initially bare InP(110), after adsorbing 10.9 Cl per nm², 1.47 nm² cell / r2SCAN+rVV10 (remark: a rebuilt layer, which a real surface needn't reach) / average Bader charge on surface In atoms with 1 added Cl, after surface modification: 1.08 e / average length of the unbroken In–P back bonds after surface modification, for surface In atoms with 1 added Cl attached: 2.526 Å